Calculated properties

elementary step *H2O2 → 2 *OH on Rh(111) in the presence of 3.0 preadsorbed PF3 species per nm², lateral cell area: 1.01 nm² by RPBE//rev-vdW-DF2 (remark: any barrier to entering the layer is left out) => E_TS relative to the gas-phase reactant 0.21 eV
H abstraction from BH3* forming BH2* and H* on Ru(10-15) functionalized with 1.8 acac per nm², 1.69 nm² cell, acac: acetylacetonate by optB88-vdW//rev-vdW-DF2 (remark: the same calculation in rev-vdW-DF2 missed its lab check on clean surfaces' barriers; the barrier may be too high, as the path starts above the reactants' lowest state; any barrier to entering the layer is left out) => E_TS relative to the gas-phase reactant -2.27 eV
reaction Mo(CH2CHCH2)Cp(CO)2* → Mo(CH2CHCH2)(CO)2* + (Cp)* on Mo(321) precovered with 10.8 O per nm², lateral cell area: 1.67 nm² by rev-vdW-DF2 (remark: this method missed its lab check on clean surfaces' barriers; the barrier may be far too high, as the path may not begin at the reactant's lowest pose; the layer rearranges into a higher form than its reference, and a lower one may exist; the path may rise further; any barrier to entering the layer is left out; only an estimate, as no saddle converged) => E_TS relative to the gas-phase reactant 0.22 eV
Si2Cl6* → SiCl2SiCl3* + Cl* on Si-terminated C54-TiSi2(111) with 8.8 Br/nm² preadsorbed, lateral cell area: 1.36 nm² by r2SCAN+rVV10//rev-vdW-DF2 (remark: the same calculation in rev-vdW-DF2 missed its lab check on clean surfaces' barriers; the layer has a lower arrangement that the search missed; the barrier may be too high, as the path starts above the reactants' lowest state; the surface itself rearranges; counts from the reactant's rearranged layer; the top may be too high, as its layer is in a higher form than the reactant's; the search may have missed a lower arrangement of the layer; may include a further rebuilding of the surface; the layer is metastable; the barrier may be too low, as DFT didn't follow the whole path) => E_TS relative to the gas-phase reactant 3.01 eV
surface reaction TaCl5_ad → TaCl4_ad + Cl_ad on Al-terminated Al3Ta(110) in the presence of 4.3 coadsorbed I per nm², lateral cell area: 1.4 nm² by r2SCAN+rVV10//rev-vdW-DF2 (remark: the same calculation in rev-vdW-DF2 missed its lab check on clean surfaces' barriers; any barrier to entering the layer is left out) => E_TS relative to the gas-phase reactant -0.21 eV
splitting of surface-bound NiCl2 into surface-bound NiCl and Cl on the Ni/Si-terminated (111) face of NiSi already carrying 5.2 adsorbed iodine atoms per square nanometer, lateral cell area: 1.16 nm² by optB88-vdW//rev-vdW-DF2 (remark: the same calculation in rev-vdW-DF2 missed its lab check on clean surfaces' barriers; the barrier may be too high, as the path starts above the reactants' lowest state; the saddle has no imaginary mode on a rigid slab; the layer rearranges into a higher form than its reference, and a lower one may exist; any barrier to entering the layer is left out; the saddle is mainly another motion than the bond's breaking) => E_TS relative to the gas-phase reactant -2.30 eV
the reaction Pt(CH3)3(Cp)* → Pt(CH3)3* + (Cp)* on Si-terminated PtSi(011) (axes b < a < c) precovered with 17.7 Pt per nm², 1.58 nm² cell by r2SCAN+rVV10//rev-vdW-DF2 (remark: the same calculation in rev-vdW-DF2 missed its lab check on clean surfaces' barriers; the barrier may be far too high, as the path may not begin at the reactant's lowest pose; the surface itself rearranges) => E_TS relative to the gas-phase reactant -1.77 eV
the reaction Ru(acac)2(CO)2* → Ru(acac)(CO)2* + acac* on Al-terminated RuAl(100) precovered with 11.2 H per nm², 1.61 nm² cell, acac: acetylacetonate by RPBE//rev-vdW-DF2 (remark: any barrier to entering the layer is left out; the saddle is mainly another motion than the bond's breaking) => E_TS relative to the gas-phase reactant -1.77 eV
decomposition of surface-bound RhF6 to surface-bound RhF5 and F on Si-terminated MnP-type RhSi(011) (b < a < c) bearing an I precoverage of 7.6 per nm², lateral cell area: 1.58 nm² by rev-vdW-DF2 (remark: this method missed its lab check on clean surfaces' barriers; the layer rearranges into a higher form than its reference, and a lower one may exist; any barrier to entering the layer is left out) => E_TS relative to the gas-phase reactant -4.19 eV
HCOOH* → HCO* + OH* on the Ir(111) surface with 1.2 (EtCp) nm⁻² preadsorbed, lateral cell area: 1.61 nm² by RPBE//rev-vdW-DF2 (remark: any barrier to entering the layer is left out) => E_TS relative to the gas-phase reactant 0.71 eV
reaction Al(CH3)3* → Al(CH3)2* + CH3* on Al/Ni-terminated NiAl(110) precovered with 3.0 (EtCp) per nm², lateral cell area: 1.64 nm² by rev-vdW-DF2 (remark: this method missed its lab check on clean surfaces' barriers; the saddle has no imaginary mode on a rigid slab; the layer rearranges into a higher form than its reference, and a lower one may exist; any barrier to entering the layer is left out) => E_TS relative to the gas-phase reactant 0.10 eV
the reaction Si3H8* → SiH3SiHSiH3* + H* on Si-terminated tetragonal WSi2(112) precovered with 9.6 CO per nm², 1.24 nm² cell by optB88-vdW//rev-vdW-DF2 (remark: the same calculation in rev-vdW-DF2 missed its lab check on clean surfaces' barriers; the layer has a lower arrangement that the search missed; the surface itself rearranges; counts from the reactant's rearranged layer; the top may be too high, as its layer is in a higher form than the reactant's; the search may have missed a lower arrangement of the layer; may include a further rebuilding of the surface; the layer is metastable; the top lies below the separated reactants or products) => E_TS relative to the gas-phase reactant 0.87 eV, coverage-induced shift of the transition-state energy from its clean-surface value, both relative to the gas phase 1.11 eV
elementary step Si3H8* → SiH3SiH2* + SiH3* over the Si termination of Mo3Si(110) in the presence of preadsorbed fluorine (14.8 atoms/nm²), lateral cell area: 1.35 nm² by r2SCAN+rVV10//rev-vdW-DF2 (remark: the same calculation in rev-vdW-DF2 missed its lab check on clean surfaces' barriers; the layer has a lower arrangement that the search missed; the surface itself rearranges; counts from the reactant's rearranged layer; the top may be too high, as its layer is in a higher form than the reactant's; may include a further rebuilding of the surface; the barrier may be too low, as DFT didn't follow the whole path; an earlier saddle may be higher) => E_TS relative to the gas-phase reactant 2.56 eV
reaction Ti(N(CH3)2)2Cl2* → Ti(N(CH3)2)2Cl* + Cl* on Al-terminated γ-TiAl(110) precovered with 6.6 H per nm², lateral cell area: 1.37 nm² by RPBE//rev-vdW-DF2 (remark: counts from the reactant's rearranged layer) => E_TS relative to the gas-phase reactant -0.25 eV, coverage-induced shift of the transition-state energy from its clean-surface value, both relative to the gas phase -0.29 eV
SiHCl3* scission to SiHCl2* + Cl* over Ni-terminated δ-phase Ni2Si (100) (lattice axes b < a < c) carrying 5.7 preadsorbed CO per nm², lateral cell area: 1.05 nm² by optB88-vdW//rev-vdW-DF2 (remark: the same calculation in rev-vdW-DF2 missed its lab check on clean surfaces' barriers; the saddle has no imaginary mode on a rigid slab; the layer rearranges into a higher form than its reference, and a lower one may exist; the barrier may be too low, as DFT didn't follow the whole path) => E_TS relative to the gas-phase reactant -0.21 eV, coverage-induced shift of the transition-state energy from its clean-surface value, both relative to the gas phase 1.03 eV
the reaction H2O* → OH* + H* on Ru/Si-terminated CsCl-type RuSi(110) precovered with 13.4 O per nm², 0.97 nm² cell by optB88-vdW//rev-vdW-DF2 (remark: the same calculation in rev-vdW-DF2 missed its lab check on clean surfaces' barriers; the layer has a lower arrangement that the search missed; the surface itself rearranges; the layer rearranges into a higher form than its reference, and a lower one may exist; may include a further rebuilding of the surface; any barrier to entering the layer is left out) => E_TS relative to the gas-phase reactant 0.07 eV
SiCl4(ad) → SiCl3(ad) + Cl(ad) on Co/Si-terminated CoSi(100) precovered with CO at 3.4 × 10¹⁴ cm⁻², lateral cell area: 1.17 nm² by rev-vdW-DF2 (remark: this method missed its lab check on clean surfaces' barriers; any barrier to entering the layer is left out; DFT didn't follow the whole path) => E_TS relative to the gas-phase reactant -0.35 eV
the reaction SiH3Cl* → SiH2Cl* + H* on Si-terminated CoSi2(111) precovered with 2.7 Me-amd per nm², 1.49 nm² cell, Me-amd: N,N'-dimethylacetamidinate by RPBE//rev-vdW-DF2 (remark: the layer has a lower arrangement that the search missed; any barrier to entering the layer is left out; DFT didn't follow the whole path) => E_TS relative to the gas-phase reactant 0.64 eV
the reaction SiCl4* → SiCl3* + Cl* on Si-terminated tetragonal MoSi2(112) precovered with 6.5 Br per nm², 1.24 nm² cell by rev-vdW-DF2 (remark: this method missed its lab check on clean surfaces' barriers; the layer has a lower arrangement that the search missed; the surface itself rearranges; the layer rearranges into a higher form than its reference, and a lower one may exist) => E_TS relative to the gas-phase reactant 1.45 eV
the reaction AlCl* → Al* + Cl* on Al/Rh-terminated RhAl(110) precovered with 5.9 Cl per nm², 1.01 nm² cell by rev-vdW-DF2 (remark: this method missed its lab check on clean surfaces' barriers; any barrier to entering the layer is left out; only an estimate, as no saddle converged) => E_TS relative to the gas-phase reactant -1.04 eV
reaction Cu(P(CH3)3)(acac)* → Cu(CH3C(O)CHC(CH2)O)(P(CH3)3)* + H* on Al-terminated θ-CuAl2(001) precovered with 5.5 CH3 per nm², 1.83 nm² cell, acac: acetylacetonate by RPBE//rev-vdW-DF2 (remark: the surface itself rearranges; the layer rearranges into a higher form than its reference, and a lower one may exist) => E_TS relative to the gas-phase reactant 1.93 eV, coverage-induced shift of the transition-state energy from its clean-surface value, both relative to the gas phase 1.92 eV
SiH3N(CH3)2(a) → N(CH3)2(a) + SiH3(a) on Si-terminated NiSi2(111) with 5.2 adsorbed CH2CHCH2 per nm², lateral cell area: 1.15 nm² by rev-vdW-DF2 (remark: this method missed its lab check on clean surfaces' barriers; the layer has a lower arrangement that the search missed; the barrier may be too high, as the path starts above the reactants' lowest state; the surface itself rearranges; the search may have missed a lower arrangement of the layer; the path may rise further; only an estimate, as no saddle converged) => E_TS relative to the gas-phase reactant 1.98 eV
surface reaction SiHCl3_ad → SiCl3_ad + H_ad on Si-terminated TaSi2(10-12) in the presence of 7.9 coadsorbed Br per nm², lateral cell area: 1.53 nm² by r2SCAN+rVV10//rev-vdW-DF2 (remark: the same calculation in rev-vdW-DF2 missed its lab check on clean surfaces' barriers; the layer has a lower arrangement that the search missed; the barrier may be too high, as the path starts above the reactants' lowest state; the surface itself rearranges; the layer rearranges into a higher form than its reference, and a lower one may exist; may include a further rebuilding of the surface) => E_TS relative to the gas-phase reactant 2.20 eV